DFT results

Calculations on a wurtzite Al0.67Sc0.33N(0001) film sandwiched between two Pt(111) electrodes under short-circuit boundary conditions (10 cation planes thick, ordered alloy with zigzag chains of the rarer cation, fcc Pt strained to fit the film, abrupt single-domain model, at the interface that the polarization points away from) with r2SCAN+rVV10 (remark: not checked against measurements) yield an areal density of contacts from the film's Al to the electrode's Pt of 21.7 per nm², a shortest length of contacts from the film's Al to the electrode's Pt of 3.02 Å and a mean length of contacts from the film's Al to the electrode's Pt of 3.05 Å.